DFT results

At the MACE-MPA-0 (machine-learned potential) level, W2MoCrN4 (P-3m1) (+1.5% uniaxial strain along [11-20], other dimensions held) shows a strain energy of 4.045 meV atom⁻¹ and a uniaxial stress (tension positive) of 8.629 GPa.

At the rigid-ion Morse (force field) level, the magnesium zinc oxide Mg2ZnO3 (C2/m, #12) (under biaxial strain of -3% in the (010) plane) shows a strain energy of 19.82 meV atom⁻¹ and a mean in-plane stress σ_∥ (positive = tensile) of -11.77 GPa.

At the PBE+D3(BJ) level, HgCdBr2I2 (P-4m2, #115) shows a wavenumber of the lowest-lying optical phonon at the Brillouin zone centre (negative if imaginary) of 13.15 cm-1.

At the PBE0@PBE level, Mg4SiGe (R-3m, #166) shows a calculated E_g of 1.2 eV.

According to PET-MAD-S 1.6 (machine-learned potential), the scandium gold silicide ScAuSi (P-6m2, #187) (under biaxial strain of -1% in the (0001) plane) has a strain energy of 2.769 meV atom⁻¹ and a mean in-plane stress σ_∥ (positive = tensile) of -2.596 GPa.

At the PBE level, AuAl intermetallic (Pm-3m, #221) shows a density of electronic states g(E) within roughly 0.2 eV on either side of the Fermi level of 0.382 states/eV per atom, an average Fermi velocity of 10.53 10⁵ m/s and a relative energy vs. the P21/m polymorph of 146.6 meV atom⁻¹.

According to WC, the vanadium molybdenum nitride VMoN2 (P-3m1, #164) has a calculated E_g of 0.0 eV.

At the PET-MAD-S 1.6 (machine-learned potential) level, K2Ge2PSb (P3m1, #156) shows a C44 of 18.01 GPa, a Poisson's ratio (Voigt–Reuss–Hill average) of 0.258, a polycrystalline longitudinal sound velocity of 3.972 km/s, a transverse wave speed c_T in a polycrystalline solid of 2.268 km/s and a Debye temperature Θ_D from the average sound velocity of 245.4 K.